Simulation summary

r²SCAN predicts that CdLiO$_{2}$Rb (space group C2/m) has a mean electron mass of 0.37 m_e.
GGA-PBEsol gives Cd$_{2}$HgS$_{4}$Zn (space group Cm) a mean electron mass of 0.09 m_e.